α-cristobalite SiO2(101) surface with 4.9 single silanol groups per nm², band of the O-H stretch of weakly hydrogen-bonded OH bonded to Si (2 modes per cell) at the reacting site before the step O-H* + SiMe2(NMe2)2 → O-SiMe2(NMe2)* + HNMe2, cell area 1.6 nm² by rev-vdW-DF2 (remark: not checked against measurements) → IR intensity per cell with the field normal to the surface 33 km/mol
AlI* and N(CH3)2* formation from Al(N(CH3)2)I* on the Al3Sc(111) surface terminated by aluminum and scandium by harmonic transition-state theory on RPBE//rev-vdW-DF2 → log10(k_1/s⁻¹), forward step, T = 200 °C 7.8, log10(k_1/s⁻¹), forward step, T = 300 °C 8.8, log10(k_1/s⁻¹), forward step, T = 400 °C 9.5, log10 k_b (s⁻¹ per site, unit coverages) at 300 °C 10.8
ZnInGaO4 (indium gallium zinc oxide) in R3m, S_O center, 1×10^20 uncharged defects per cm³ at O positions with 1 Ga and 3 Zn in the first shell, ordered lattice at 300 K, within the RTA by r²SCAN + T-matrix and Boltzmann transport (remark: this method missed its lab check; the real, disordered material conducts heat much less well) → phonon frequency at 50% cumulative lattice thermal conductivity 1.5 THz, MFP below which phonons contribute 50% of the lattice thermal conductivity 260 nm
(Ca, Ta) co-doped layered hexagonal AlN with 4.17% Ca and 2.08% Ta on the cation sites, layers held flat, fully relaxed Al45Ca2TaN48 supercell, one special quasi-random structure by r²SCAN+rVV10 → effective CN of N 4.6, average bond length of N 1.957 Å
Cl at the coincidence-lattice interface between Cu(111) and Si-terminated 3C-SiC(111), solute coverage 1 atom per 0.72 nm², 13:9 coincidence cell, 13.9° rotation, SiC strained -1.4% and -1.4% by r2SCAN (remark: this method missed its lab check; an idealized interface, with no sites tried inside the SiC; the conductor would break within itself first; includes a transfer of charge that parted faces wouldn't have) → Rice-Wang strengthening energy per solute atom (positive = strengthening, negative = embrittling), solute remaining on the SiC surface -3.52 eV, change in ideal work of separation per unit area on solute segregation, solute remaining on the SiC surface -0.78 J m-2
amorphous Si3N4 terminated with 4.3 F atoms and 4.3 NH groups per nm², etch step (*N)2SiF2 + HCl(g) → (*N)SiClF2 + *NH (HCl breaking the Si-N back bond; once the site has reacted with 1 HF), central Si with r(Si–F) = 1.58, 1.58 Å and r(Si–N) = 1.72, 1.74 Å before reaction, scissile bond 1.72 Å, A_cell = 1.16 nm² by RPBE//r²SCAN+rVV10 (remark: r2SCAN+rVV10 missed its lab check on barriers; its edge-sharing tetrahedra may be unusually reactive; one patch of a glass that a learned potential made; one site of one small amorphous model; the surface is metastable, as it has a lower form) → energy barrier from the adsorbed reactants to the transition state 1.13 eV, E_TS (relative to separated reactants) 1.16 eV, reverse barrier 1.05 eV
amorphous Si2N2O network, reaction Si-O + NH3 → Si-NH2 + H-O of one molecule with one Si-O bond, attack at Si bearing 2 O and 2 N, leaving O attached to 2 Si with a bond angle of 89°, at one 1.67 Å bond selected for a low-energy product by r²SCAN+rVV10 (remark: this method missed its lab check on reaction energies; a learned potential made the glass; other bonds change too) → energy of reaction from the separated gas molecule and glass, negative when energetically favored -0.04 eV
CuAl2 in I4/mcm, randomly placed Cu vacancies, 2.9 per 100 lattice sites, or 9% of the Cu sites by PBEsol → DOS at E_F 0.35 states/(eV atom)
gas-phase reaction Mg(NEt2)2 + H2O → Mg(NEt2)(OH) + HNEt2 by r²SCAN-D4//PBE0-D3(BJ) (remark: not checked against measurements) → ΔH_298K for the reaction -54.7 kJ mol⁻¹
gas-phase DEA pathway of SbH2(NH2) with SbH2⁻ as the ionic fragment and NH2 as the neutral fragment by PBE0-D3(BJ)//ωB97X-D3(BJ) (remark: not checked against measurements) → 0 K thermochemical threshold energy 1.18 eV
breaking of the Sc-O bond in a cluster model of Sc2O3, Sc(OH)2(H2O)-OSc(OH)2(H2O), on reaction with HF in the aqueous phase, 3 additional explicit H₂O, etchant at 1 mol L⁻¹, path starting with binding of the new group at the metal center by PBE0-D3(BJ)/SMD//B3LYP-D4 (remark: this method missed its lab check; includes the metal's uptake of water; the metal may hold too few waters; forms with a further bridge, which can be much lower, were left out) → Gibbs energy ΔG of the post-reactive complex relative to the reactants at infinite separation (25 °C) -76.6 kJ mol⁻¹
Mo(CO)6* → Mo(CO)5* + CO* on NH-precovered Mo(110) (4.6 NH/nm²), surface cell area 1.75 nm² by harmonic transition-state theory on RPBE//rev-vdW-DF2 (remark: no saddle, as the path falls straight to the products; may be too fast, as any rise to the separated fragments isn't counted) → log10(k_1/s⁻¹), forward step, T = 200 °C 13.0, log10(k_1/s⁻¹), forward step, T = 300 °C 13.1, log10(k_1/s⁻¹), forward step, T = 400 °C 13.1, log10 γ (reaction probability per gas-phase collision with the surface, no blocking by the layer, 300 °C) 0.0
*TiCl4 + *SiCl3 → *TiCl3 + *SiCl4 on Si-terminated C54-type TiSi2(111) by harmonic transition-state theory on rev-vdW-DF2 (remark: this method missed its lab check on barriers; further bonds break past the saddle) → log10 k_fwd (s⁻¹ per site, unit coverages) at 200 °C 1.9, log10 k_fwd (s⁻¹ per site, unit coverages) at 300 °C 3.9, log10 k_fwd (s⁻¹ per site, unit coverages) at 400 °C 5.2, log10 k_b (s⁻¹ per site, unit coverages) at 300 °C 9.3
hexagonal boron nitride, Hf_B center by G0W0 from r²SCAN + r²SCAN+rVV10 relaxation energies (remark: spin-orbit coupling matters here, and is left out; less sure for a partly filled d or f shell; the host's gap may be too narrow; not converged with the cell's size; not checked against measurements) → (+/0) level relative to the valence band maximum 4.31 eV
gas-phase reaction N2O → N2 + O by CCSD(T)//PBE0-D3(BJ) (remark: not checked against measurements) → ΔH_298K of reaction 154.2 kJ mol⁻¹
TaRhP in Pnma, after r2SCAN structural relaxation, unit cell with b < a < c by LAK → a-axis ρ₀λ figure of merit in the constant-mean-free-path approximation 16.9 ×10⁻¹⁶ Ω m², ρ₀λ product along b (constant mean free path approximation) 16.0 ×10⁻¹⁶ Ω m², ρ₀λ product along c (constant mean free path approximation) 14.7 ×10⁻¹⁶ Ω m², ratio λ/⟨σ⟩ of mean free path to direction-averaged conductivity (constant λ) 15.8 ×10⁻¹⁶ Ω m²